Calculated properties

Within r2SCAN+rVV10, B<sub>2</sub>NOF<sub>7</sub> (01-1) in P1, no. 1 is found to have a surface energy γ of 0.16 J/m2.
Within DFT (r2SCAN), a (100) slab of purple gold (Al<sub>2</sub>Au) is found to have a surface energy γ of 1.58 J/m2.
Within DFT (r2SCAN), the (011) surface of AgGeSbS3 in P21/c is found to have a surface energy γ of 0.21 J/m2.
Pd<sub>3</sub>Ca<sub>6</sub>SrO<sub>12</sub> (10-1) in P1, no. 1 was studied in DFT (r2SCAN), where its surface energy γ equals 0.95 J/m2.
CdMg<sub>2</sub>Ag<sub>2</sub>Te<sub>4</sub> (201) in C2/m, no. 12 was studied in r2SCAN+rVV10, where its surface energy γ equals 0.45 J/m2.
The (111) surface of RbSbS2 in C2/c was studied in r2SCAN+rVV10, where its surface energy γ equals 0.28 J/m2.
The (001) surface of K2Cu3Se3 in P4/nmm was studied in r2SCAN+rVV10, where its surface energy γ equals 0.19 J/m2.
Within DFT (r2SCAN), AgPt<sub>4</sub>La (100) in F-43m, no. 216 is found to have a surface energy γ of 1.53 J/m2.